DFT results

formula; space group; system; functional; work function φ [eV]
NbMoN3; Cmcm; (021) surface; GGA-PBEsol; 3.57
Pr2NiSn6; Cmmm; (130) surface, no spin; r²SCAN; 4.26
hexagonal Sc2CoAl3; #194; (21-30) slab; r²SCAN; 3.76
La3RhC4; C2/m; (001) surface; r2SCAN+rVV10; 2.40
Ta2FeCoGeSb; I212121; (101) surface, no spin; r2SCAN+rVV10; 4.22
tetragonal SmAu2Si2; #139; (103) slab; r²SCAN; 4.35
orthorhombic Rh5CuIn6; #59; (213) slab; r2SCAN+rVV10; 4.70
tetragonal MgNiIr5CdB2; #136; (110) slab; r²SCAN; 4.75
tetragonal Hf4TaN5; #87; (001) slab; r²SCAN; 2.31
orthorhombic ScCu; #63; (130) slab; r²SCAN; 3.45
hexagonal Mo2GeC; #194; (10-10) slab; r²SCAN; 4.41
orthorhombic LaThB4C2; #55; (012) slab; r²SCAN; 2.97
orthorhombic Pt8Al; #65; (151) slab; r²SCAN; 5.29
orthorhombic HfTi2Al; #63; (010) slab; r²SCAN; 4.11
tetragonal BaIr2Ga4Ge; #140; (001) slab; r²SCAN; 2.57
rhombohedral CsTh3N4; #166; (0001) slab; r2SCAN+rVV10; 2.26
cubic RaNbO3; #221; (211) slab; r²SCAN; 2.30
orthorhombic Ti7WSnO; #20; (010) slab; r²SCAN; 4.13
trigonal V4Zn2C3; #164; (0001) slab; r²SCAN; 4.36
Eu3GaO; I4/mcm; (100) surface; r²SCAN; 2.23
hexagonal BaCuP; #194; (10-12) slab; r2SCAN+rVV10; 2.68
trigonal Sc2WOs3; #164; (01-12) slab; r²SCAN; 4.44
Zr2Pb; P63/mmc; (0001) surface; r²SCAN; 3.32
hexagonal Laves phase Mn2Co3Ge; P63/mmc; (11-22) surface; r²SCAN; 4.23